1. C28H24N2S2 (space group P-1, triclinic): r²SCAN+rVV10 stiffness matrix element C44 7.8 GPa, stiffness matrix element C55 5.1 GPa, stiffness matrix element C66 5.5 GPa, stiffness matrix element C14 2.5 GPa, stiffness matrix element C15 -5.8 GPa, stiffness matrix element C16 -2.1 GPa
2. Sr4MnFe3O12 (space group Im-3m): r²SCAN+U stiffness matrix element C11 281 GPa, stiffness matrix element C12 98.7 GPa, stiffness matrix element C44 112 GPa
3. Li4 Mo1 O5 (space group P-1, triclinic): r²SCAN stiffness matrix element C45 25.8 GPa, stiffness matrix element C46 12.2 GPa, stiffness matrix element C56 -0.2 GPa
4. Ca2 Ga2 Mg3 (space group C2/m, monoclinic): r²SCAN stiffness matrix element C11 64.4 GPa, stiffness matrix element C12 29.9 GPa, stiffness matrix element C13 21.6 GPa, stiffness matrix element C22 76.5 GPa, stiffness matrix element C23 27.6 GPa, stiffness matrix element C33 65.2 GPa
5. cupric sulfate (space group P21/m, monoclinic): r²SCAN+rVV10 stiffness matrix element C44 13.3 GPa, stiffness matrix element C55 11.7 GPa, stiffness matrix element C66 31.7 GPa, stiffness matrix element C15 2.9 GPa, stiffness matrix element C25 -1.4 GPa, stiffness matrix element C35 3.4 GPa
6. Hf1 Ir2 Mg1 (space group P4/mmm, tetragonal): r²SCAN stiffness matrix element C11 263 GPa, stiffness matrix element C12 197 GPa, stiffness matrix element C13 113 GPa, stiffness matrix element C33 304 GPa, stiffness matrix element C44 99.6 GPa, stiffness matrix element C66 118 GPa
7. Ir1 Sc3 Zn1 (space group Cmcm, orthorhombic): r²SCAN stiffness matrix element C44 60.5 GPa, stiffness matrix element C55 40.3 GPa, stiffness matrix element C66 59.4 GPa
8. FeTaTe2 (space group P21/c): r²SCAN+rVV10 stiffness matrix element C46 -18.3 GPa
9. Cu1 Ga1 Mg1 Sc1 (space group F-43m, cubic): r²SCAN stiffness matrix element C11 114 GPa, stiffness matrix element C12 65.7 GPa, stiffness matrix element C44 71.5 GPa
10. Ag2 Pd1 Zn5 (space group I4/mmm, tetragonal): r²SCAN stiffness matrix element C11 156 GPa, stiffness matrix element C12 84.4 GPa, stiffness matrix element C13 114 GPa, stiffness matrix element C33 123 GPa, stiffness matrix element C44 66.9 GPa, stiffness matrix element C66 43.0 GPa
11. Ba1 Mn1 Se2 (space group P21/c, monoclinic): r²SCAN+rVV10 stiffness matrix element C44 20.6 GPa, stiffness matrix element C55 17.7 GPa, stiffness matrix element C66 25.4 GPa, stiffness matrix element C15 1.0 GPa, stiffness matrix element C25 -4.4 GPa, stiffness matrix element C35 -0.4 GPa
12. Ag2 Au9 Sn1 (space group P4/mmm, tetragonal): r²SCAN stiffness matrix element C11 144 GPa, stiffness matrix element C12 124 GPa, stiffness matrix element C13 122 GPa, stiffness matrix element C33 136 GPa, stiffness matrix element C44 9.7 GPa, stiffness matrix element C66 14.6 GPa
13. C12H6N2O2S2 (space group P21/c, monoclinic): r²SCAN+rVV10 stiffness matrix element C46 5.1 GPa
14. LiBC2O4F2·2H2O (space group P21/c): r²SCAN+rVV10 stiffness matrix element C44 13.7 GPa, stiffness matrix element C55 8.0 GPa, stiffness matrix element C66 10.9 GPa, stiffness matrix element C15 3.9 GPa, stiffness matrix element C25 5.5 GPa, stiffness matrix element C35 -4.3 GPa
15. H1 Lu1 O1 Se1 (space group P21/m, monoclinic): r²SCAN stiffness matrix element C44 30.6 GPa, stiffness matrix element C55 36.5 GPa, stiffness matrix element C66 28.5 GPa, stiffness matrix element C15 3.6 GPa, stiffness matrix element C25 7.7 GPa, stiffness matrix element C35 -3.2 GPa
16. Ag1 La2 Si1 (space group Amm2, orthorhombic): r²SCAN stiffness matrix element C11 93.9 GPa, stiffness matrix element C12 39.1 GPa, stiffness matrix element C13 40.0 GPa, stiffness matrix element C22 92.9 GPa, stiffness matrix element C23 41.7 GPa, stiffness matrix element C33 88.5 GPa